formula & system & method & remark & result \\
\hline
a free-standing (101) film of 8 cation layers cut from polar orthorhombic (Pca21) Hf0.5Zr0.5O2 & polar axis c, Hf and Zr in alternate planes, bare & r2SCAN on r2SCAN+rVV10 geometries & not checked against measurements & energy of the crystal that it was cut from relative to the bulk monoclinic (P21/c) phase 54.6 meV per cation; vacuum level at the polarization's positive face minus that at its negative face -2.13 eV \\
amorphous Al2O3 on an amorphous InGaZnO4 substrate & Ga atom (bonded to 5 O at 1.86 to 2.02 Å; 0.9 Å into the amorphous InGaZnO4 from the interface) in a stack & HSE & one small model of the interface & intrinsic-atomic-orbital (IAO) charge of Ga (ground state) 1.11 e \\
the gas-phase dissociative electron attachment e⁻ + SiH3(hfac) → SiH3⁻ + hfac & hfac: hexafluoroacetylacetonato & ωB97M-V//ωB97X-D3(BJ) & not checked against measurements & thermochemical threshold energy at 0 K 2.73 eV \\
cleavage of the Ge–H bond in the germanium cluster model Ge(GeH3)3–H by HF in aqueous solution & direct mechanism with no adduct intermediate, 3 additional explicit waters, etchant concentration 1 mol/L & PBE0-D3(BJ)/SMD//B3LYP-D4 & this method missed its lab check; the change with temperature is unreliable; ωB97M-V's barriers for Ge and SiGe are far above those from measured etch rates & log10 of the Eyring rate per bond in s⁻¹ (80 °C, 1 mol/L of etchant) -9.8 \\
gaseous AlMeCl2(OH2) & - & PBE0-D3(BJ) & - & Al-C distance (centre to ligand) 1.933 Å; Al-Cl distance (centre to ligand) 2.137 Å; Al-O distance (centre to ligand) 1.979 Å; intrinsic atomic orbital charge on the central Al 1.06 e; Bader charge on the central Al 2.40 e \\
O⁻ production by DEA to gas-phase FeO(OH)2 with Fe(OH)2 as the neutral fragment & - & r2SCAN-D4//ωB97X-D3(BJ) & not checked against measurements; the double hybrid and the other functionals disagree & thermochemical threshold energy at 0 K 2.39 eV \\
Ta substituting for one Si atom at a depth of 1.9 Å in Si-terminated NbSi2(10-12) & - & BEEF-vdW on rescaled rev-vdW-DF2 geometries & the same calculation in rev-vdW-DF2 missed its lab check on pure metals & substitution energy (Ta taken from solid Ta, Si returned to solid Si) 1.64 eV; segregation energy (from the like site 4.1 Å deep, negative if this site is favored) -0.17 eV \\
bare W(110) & reaction MoCl5 → MoCl4* + Cl* at a full inhibitor layer of N,N-dimethylaniline (bound by PhNMe2 → C8H10N* + ½ H2; 2.0 per nm²), less one molecule per cell,, 1.48 nm² cell & rev-vdW-DF2//r2SCAN+rVV10 & not checked against measurements & transition-state energy (relative to the separated reactants) -6.10 eV; activation barrier (from the adsorbed state) 0.16 eV; shift of the transition-state energy by the inhibitor (inhibited less uninhibited surface, each at its best site) 0.04 eV; reaction energy (from the separated reactants to the adsorbed products) -6.12 eV \\
third transition state in the aqueous cleavage of the Si-N bond of Si(NHSiH3)2F-NHSiH3 (a cluster model of silicon nitride) by HF with acetic acid & 3 further explicit waters, etchant at 1 mol/L, its parts already together, associative path; at this point: Si-N breaks & B3LYP-D4/C-PCM & - & Si-N distance (bond to the leaving group) 3.326 Å; magnitude of the imaginary frequency 39 cm-1 \\
amorphous Si3N4 with 4.3 NH2 and 4.3 NH per nm² & reaction RuCpEt(CO)2 → RuC9H10O2* (in which the surface's Si-N bond parts; RuCpEt(CO)2 = dicarbonyl(cyclopentadienyl)(ethyl)ruthenium) at a full inhibitor layer of acetylacetone (enol) (bound by Hacac + NH2* → C5H7O2* + NH3; 3.4 per nm²), 1.16 nm² cell, gas at 10 Pa & transition-state theory on r2SCAN+rVV10 & not checked against measurements; from a constrained structure, not a true saddle; its edge-sharing tetrahedra may be unusually reactive; one patch of a glass that a learned potential made; the final products' energy is unknown; the slab has a lower form; with estimated vibrations & log10 of the net rate per site in s⁻¹, ignoring competing reactions (150 °C) -59.5; log10 of the net rate per site in s⁻¹, ignoring competing reactions (250 °C) -48.6; log10 of the net rate per site in s⁻¹, ignoring competing reactions (350 °C) -41.2 \\
the reaction BNB* → BN* + B* on Ru(0001) & - & RPBE//rev-vdW-DF2 & - & activation barrier from the adsorbed reactant 1.61 eV \\
dissociative ionization of gaseous GaCl(NH2) into Ga(NH2) + Cl⁺ + 2 e⁻ by electron impact & - & PBE0-D3(BJ)//ωB97X-D3(BJ) & not checked against measurements & thermochemical threshold energy at 0 K 15.49 eV \\